- ordered Sc2Sn0.25Si1.75O7 (P1), nonmagnetic calculation: r2SCAN0 theoretical electronic band gap 7.36 eV
- ScInTe3 (C2/m): G0W0 with spin-orbit coupling theoretical electronic band gap 0.91 eV
- Zn2Ta2VO8 (C2/c): DFT-HSE06 theoretical electronic band gap 2.10 eV
- Ca2In2S5 (P-3m1): rev-vdW-DF2 theoretical electronic band gap 0.60 eV
- K3YSi2O7 (P6_3/mmc): DFT-HSE06 theoretical electronic band gap 5.18 eV
- Re7Co3 (P21): DFT-r2SCAN theoretical electronic band gap 0.00 eV
- AcAs (Fm-3m): DFT-HSE06 theoretical electronic band gap 0.43 eV
- Zr7ReO16 (P1): DFT-HSE06 theoretical electronic band gap 3.11 eV